Simulation summary

K<sub>2</sub>PdF<sub>4</sub>(001) slab (No. 139), 19.2-Å-thick slab by PET-MAD-S 1.6 (machine-learned potential) → surface energy σ 0.25 J/m2
InGa<sub>2</sub>P<sub>3</sub> (No. 8) by DFT-PBEsol → a 6.840 Å, unit-cell parameter b 11.83 Å, lattice parameter c 3.939 Å
NaLiNb<sub>2</sub>O<sub>6</sub> (No. 146) by rSCAN (remark: doubtful: it includes the strain energy of another functional's geometry) → mixing energy relative to LiNbO<sub>3</sub> and NaNbO<sub>3</sub> in the R3c structure 16.79 meV/atom
PdNiSi (No. 157), antimony at the silicon position (next to 6 Ni and 3 Pd), 1 out of 9 by DFT-r2SCAN → energy of substitution 1.90 eV
Na<sub>3</sub>LiBrCl<sub>3</sub> (No. 160) by PET-OMat-S (machine-learned potential) → arithmetic mean of the Voigt and Reuss shear moduli 4.15 GPa, E<sub>Hill</sub> 11.52 GPa, ω<sub>max</sub>(Γ) of the simulation cell 294.4 1/cm, mixing energy relative to Na<sub>3</sub>LiBr<sub>4</sub> and Na<sub>3</sub>LiCl<sub>4</sub> in the P-43m structure 2.257 meV/atom, Hill-averaged Poisson ratio 0.389, longitudinal wave speed c<sub>L</sub> in a polycrystal 3.496 km/s
Mo<sub>5</sub>As<sub>4</sub>(110) slab (No. 87), 20.5-Å-thick slab by DFT-PBE → mean nearest-neighbour (NN) spacing 2.537 Å, vertical distance between the film's topmost and bottommost nuclei 18.56 Å, minimum interatomic distance 2.483 Å
Sr2TiSnO6 (P4/mmm) by DFT-HSE06 → computed bandgap energy 4.41 eV
Ge<sub>7</sub>Si (No. 156), neutral germanium-site vacancy (site 3 of 7), supercell of 32 atoms by DFT-HSE06 (remark: doubtful: the moment doesn't fit the electron count, so bands are partly filled on this k-mesh) → computed energy gap between occupied and unoccupied states 0.000 eV, total magnetization of the cell 1 Bohr magnetons, maximum atom-resolved spin moment 0.192 Bohr magnetons
SnSi<sub>5</sub>C<sub>3</sub>Ge<sub>3</sub> (No. 1), antimony at the germanium position (site 1 of 3), 1 out of 6 by DFT-r2SCAN → electronic density of states near the Fermi level (within about 0.4 eV) 0.128 states/eV per atom
WMoAl10 (P312) by PET-MAD-S 1.6 (machine-learned potential) → B<sub>0</sub> 127 GPa
SrCaF<sub>4</sub> (No. 166) by PW91 → computed bandgap energy 7.07 eV
HfWN<sub>2</sub> (No. 187) by DFT-PBEsol → a 2.920 Å, lattice parameter c 5.835 Å, mass density 15.05 g/cm^3, mean nearest-neighbour (NN) spacing 2.191 Å, minimum interatomic distance 2.151 Å
BiSb<sub>3</sub>(11-20) slab (No. 160), 6.6-Å-thick slab by DFT-PBEsol → mean nearest-neighbour (NN) spacing 2.824 Å, vertical distance between the film's topmost and bottommost nuclei 4.231 Å, minimum interatomic distance 2.686 Å
HfSnS<sub>4</sub> (No. 74), aluminum at the tin position, 1 out of 4 by DFT-PBEsol → a 7.148 Å, unit-cell parameter b 7.183 Å, lattice parameter c 10.37 Å, mean dopant–neighbour distance over the 6 closest atoms 2.450 Å, lattice volume change on a per-atom basis -2.927 %
RhCo<sub>2</sub>(11-20) slab (No. 164), 6.5-Å-thick slab by DFT-PBE → electronic density of states near the Fermi level (within about 0.2 eV) 1.316 states/eV per atom, spin polarisation in the vicinity of the Fermi level -47.66 %, maximum atom-resolved spin moment 1.930 Bohr magnetons
In<sub>4</sub>Ga<sub>3</sub>As<sub>7</sub> (No. 8), neutral indium-site vacancy (site 2 of 4), supercell of 42 atoms by r²SCAN+rVV10 (remark: doubtful) → total magnetization of the cell 0.911 Bohr magnetons